Simulation summary

r²SCANh gives tetragonal CaO6SrTi2 [P4/mmm, No. 123] a calculated band gap of 3.03 eV. PBEsol predicts that the (010) surface of Sb4SeTe5 [C2/m] (4.2 Å film) has a VBM depth below vacuum of 4.84 eV. LDA predicts that the (11-20) surface of PbZnSSe [P3m1] (3.9 Å film) (remark: doubtful: the cells may differ in a second way, such as a distortion that only some of them made, so their differences needn't come from the stated change) has a VBM depth below vacuum of 5.39 eV. PBEsol gives D019 InTi3(0001) surface (7.1 Å film) an average nearest-neighbour interatomic distance of 2.849 Å, a film thickness measured between the outermost atomic centers of 5.035 Å and a min. internuclear distance of 2.830 Å. PBE predicts that a thin (11-20)-oriented layer of Al2CaSi2 (about 8 Å thick, with Y for the outermost Ca) has an average nearest-neighbour interatomic distance of 2.595 Å, a thickness excluding van der Waals radii of 6.623 Å and a distance from a substituted site to the nearest host atom in the film of 2.826 Å. PBEsol gives nitrogen at the oxygen position (N_O) (next to 3 Cd and 1 Sn) in monoclinic CdO3Sn [C2/m, No. 12] (8.33% N) a net spin magnetization integrated over the cell of 1.001 μ_B. PBEsol+D3 gives monoclinic ordered Mg0.25Cd0.75S(0 1 0) surface [P2_1/m, No. 11] (7.6 Å film) a VBM depth below vacuum of 5.12 eV. PBEsol gives the (001) surface of Al2Cu [Immm] (12.4 Å film) an average nearest-neighbour interatomic distance of 2.653 Å, a film thickness measured between the outermost atomic centers of 10.81 Å and a min. internuclear distance of 2.629 Å. SevenNet-0+D3(BJ) (machine-learned potential) gives rhombohedral C7Si6Ti [R3m, No. 160] a Voigt–Reuss–Hill shear modulus of 91.97 GPa, a Young's modulus E in the Hill approximation of 241.4 GPa, an elastic stiffness coefficient c11 of 369.2 GPa, an elastic stiffness coefficient c12 of 154.8 GPa, an elastic stiffness coefficient c13 of 116.7 GPa and an elastic stiffness coefficient c33 of 416.8 GPa. PBEsol predicts that MnP-type GePt(0 1 0) surface [Pnma, No. 62] (5.5 Å film) has an average nearest-neighbour interatomic distance of 2.461 Å, a film thickness measured between the outermost atomic centers of 3.711 Å and a min. internuclear distance of 2.439 Å. r2SCAN predicts that orthorhombic BaBr3Fe4P3Sr [Amm2, No. 38] (remark: doubtful: it includes the strain energy of another functional's geometry) has a ΔE_mix vs. Amm2 Ba2Fe4P3Br3 and Amm2 Sr2Fe4P3Br3 of -9.591 meV/atom. MS2 predicts that an isolated sheet of ordered In0.25Ga0.75S (remark: doubtful) has an EA of 4.00 eV. r2SCAN predicts that the (100) surface of TiMoCo2Si2 [Pmn21] (5.4 Å film) has a density of states within about 0.2 eV of the Fermi energy of 1.038 states/eV per atom. PBE+D3 predicts that monoclinic AlAs3In2 [Pm, No. 6] (remark: doubtful: the gap is so narrow that the bands may be inverted) has a me* of 0.03 m_0. PBE gives cobalt at the nickel position (Co_Ni) in trigonal Al3CuNi [P3m1, No. 156] (16.7% Co) a lattice parameter a of 4.105 Å, a unit-cell parameter c of 4.922 Å, a mean distance between the dopant and its 11 nearest neighbours of 2.554 Å and a relative variation of the volume per atom of -0.136 %. PBE gives rhombohedral AsGaInSb(11-20) surface [R3m, No. 160] (6.6 Å film) a VBM depth below vacuum of 4.78 eV.